Q: What does DFT-LDA give for KCu2BN2 (I4/mmm)?
A: The effective mass of electrons is 0.48 m₀.

Q: What does DFT (PBE) give for SnGe3Te4 (R-3m) (remark: doubtful)?
A: The effective mass of electrons is 0.06 m₀.

Task: estimate the DFT (PBEsol) result for sodium zinc orthosilicate (Na2ZnSiO4) (C222_1).
Answer: effective mass of electrons 0.42 m₀

Task: estimate the PBE+D3(BJ) result for Ga2TeSe (R3m).
Answer: effective mass of electrons 0.10 m₀

Task: estimate the DFT (PBEsol) result for Al3GaSb2As2 (Cmm2) (remark: doubtful).
Answer: effective mass of electrons 0.12 m₀

Q: What does DFT-LDA give for ZrSi3O8 (Cmmm)?
A: The effective mass of electrons is 0.88 m₀.

Task: estimate the GLLB-SC result for a sheet of W2MoS3Se3 (+2% biaxial strain in its plane).
Answer: effective mass of electrons 0.36 m₀

Q: What does GLLB-SC give for GaB3N3P (Pmm2) (remark: doubtful)?
A: The effective mass of electrons is 0.65 m₀.

Task: estimate the DFT (PBEsol) result for Hf2ZrTiO8 (I-42m) (ε_[110] = +1%, uniaxial) (remark: doubtful).
Answer: effective mass of electrons 2.58 m₀

Task: estimate the DFT-LDA result for InGaPAs (I2_12_12_1) (ε_[010] = -1.5%, uniaxial) (remark: doubtful: the gap is so narrow that the bands may be inverted).
Answer: effective mass of electrons 0.03 m₀

Q: What does DFT (PBEsol) give for an ultrathin sheet of germanium phosphide (GeP) (-0.5% in-plane biaxial strain)?
A: The effective mass of electrons is 0.26 m₀.

Task: estimate the LAK result for InGa2B2N5 (I-4m2).
Answer: effective mass of electrons 0.29 m₀

Task: estimate the PBE+D3(BJ) result for Cd4TeS3 (P-43m) (ε_[111] = +1.6%, uniaxial).
Answer: effective mass of electrons 0.09 m₀

Task: estimate the PBE+D3(BJ) result for AlScO3 (P3m1).
Answer: effective mass of electrons 0.45 m₀

Task: estimate the DFT (PBEsol) result for Ga5AlN6 (R3).
Answer: effective mass of electrons 0.20 m₀

Q: What does LDA (VWN) give for ScInN2 (P3m1)?
A: The effective mass of electrons is 0.21 m₀.

Q: What does DFT (PBE) give for CdHgZn2S4 (Cm) (-1% equibiaxial strain in (100))?
A: The effective mass of electrons is 0.12 m₀.

Q: What does DFT (PBEsol) give for zinc orthotellurate (Zn3TeO6) (R3) (-2.4% equibiaxial strain in (0001))?
A: The effective mass of electrons is 0.23 m₀.

Q: What does vdW-DF2 give for ZnHgI4 (P-4m2)?
A: The effective mass of electrons is 0.25 m₀.

Q: What does DFT (PBEsol) give for Cd3ZnS2Se2 (R3m) (-1.5% biaxial strain in the (11-20) plane)?
A: The effective mass of electrons is 0.09 m₀.

Q: What does LDA (VWN) give for NaLaHf2O6 (P4/mmm) (remark: doubtful)?
A: The effective mass of electrons is 1.17 m₀.

Task: estimate the DFT-LDA result for RbKAl2F8 (Cmmm).
Answer: effective mass of electrons 0.52 m₀

Task: estimate the DFT (PBEsol) result for BaCd2P2 (P-3m1) (+0.5% biaxial strain in the (11-20) plane) (remark: doubtful).
Answer: effective mass of electrons 0.07 m₀

Task: estimate the DFT (PBE) result for LiMn2N2F2 (Cm) (+1% equibiaxial strain in (001)) (remark: not the ground state; doubtful: the gap is so narrow that the bands may be inverted).
Answer: effective mass of electrons 3.35 m₀

Q: What does DFT (PBE) give for ZnGeN2 (Pna21) (on the lattice of ZnSiN2)?
A: The effective mass of electrons is 0.22 m₀.

Q: What does optB88-vdW give for InAlSb2 (Cm) (+0.75% biaxial strain in the (010) plane)?
A: The effective mass of electrons is 0.03 m₀.

Q: What does DFT-LDA give for Li2TaPO6 (R-3)?
A: The effective mass of electrons is 1.20 m₀.

Task: estimate the SCAN result for GeS2 (Ibam).
Answer: effective mass of electrons 0.64 m₀

Q: What does SCAN give for H2Mg2SiO5 (Imm2) (+1% biaxial strain in the (001) plane)?
A: The effective mass of electrons is 0.47 m₀.

Q: What does DFT (PBEsol) give for Rb5NaSe3 (P-62m)?
A: The effective mass of electrons is 0.25 m₀.

Task: estimate the DFT (r2SCAN) result for Al5BP6 (Cm).
Answer: effective mass of electrons 0.34 m₀

Task: estimate the DFT (r2SCAN) result for Y2ScInN4 (I-4m2).
Answer: effective mass of electrons 0.35 m₀